Computed values

formula, case, functional, remark, initial-state O 1s binding-energy shift (relative to its element's mean in the defect-free film) [eV], initial-state O 1s binding-energy shift (relative to the same atom without the defect) [eV]
amorphous In-Ga-Zn oxide (In:Ga:Zn = 3:1:1), "O atom (bonded to 3 In; 2.64 Å from the defect) at an O vacancy holding two H (charge 0; as two H on metals; the missing O was bonded to 3 In; nearest metals In at 2.0 Å, In at 2.2 Å, In at 2.5 Å, Zn at 2.6 Å and In at 3.6 Å)", r2SCAN, not checked against measurements; a learned potential made the glass; with the core hole its sign may differ, -0.34, -0.06